Computed values

compound, system, functional, remark, "energy of reaction from the separated gas molecule and glass, negative when energetically favored [eV]"
a-TiSi2O6, "reaction Ti-O + H2O → Ti-OH + H-O of one molecule with one Ti-O bond, for cleavage of one 2.18 Å bond chosen for its low transition- and final-state energies, with attack on Ti bound to 6 O and the leaving O bridging 3 Ti at 92° and 98° to the cleaved bond", PBE0-D3(BJ) on r2SCAN+rVV10 geometries, the same calculation in r2SCAN+rVV10 missed its lab check on reaction energies; a learned potential made the glass; other bonds change too; the search is unsure in glasses with a metal, -1.56